Calculated properties

compound, space group, case, method, remark, result
Sn2SbS2I3, "Cmc21, no. 36", "two-dimensional (2D) nanosheet, 1 layer", LDA, -, CBM depth below vacuum 4.37 eV
MgSi2, "R-3m, no. 166", -, PBEsol, doubtful, average DOS within approximately ±0.4 eV of the Fermi level 0.240 states/eV per atom
Hf2ZrTa3N6, "P3m1, no. 156", -, LAK, doubtful: it includes the strain energy of another functional's geometry, E_f -1.43 eV/atom
SbNiO3, "R3, no. 146", "neutral V_{Sb} center (site 2 of 2), 40-atom cell", LDA, doubtful, total spin magnetic moment of the cell 0.128 μ_B; largest local magnetic moment (spin contribution) 1.323 μ_B